Q: What does TASK give for a C dangling bond (backed by three Si) with added SH near the interface of Al2O3 on 4H-SiC(0001) (1.1 Å into the 4H-SiC from interface 2, the C face, (000-1), of 4H-SiC against Al2O3) (remark: one site in one model; shallow levels aren't counted; a lower structure may be missing; the passivant also bonds to other atoms; the passivant doesn't stay bonded at the defect; the defect moves or rebonds away from this site; a nearby site is lower; a lower state of another sort isn't counted; its depth differs with its charge)?
A: The favoured charge state with the Fermi energy at the 4H-SiC VBM is 0.00 e and the lowest-formation-energy charge state at the 4H-SiC conduction band minimum is -2 e.

Q: What does HSE give for C on Si's site with added H near the interface of nitrided SiO2 on 4H-SiC(11-20) (2.3 Å into the 4H-SiC from interface 1) (remark: one site in one model; shallow levels aren't counted; the passivant doesn't stay bonded at the defect)?
A: The favoured charge state with the Fermi energy at the 4H-SiC VBM is 1 e and the lowest-formation-energy charge state at the 4H-SiC conduction band minimum is -1 e.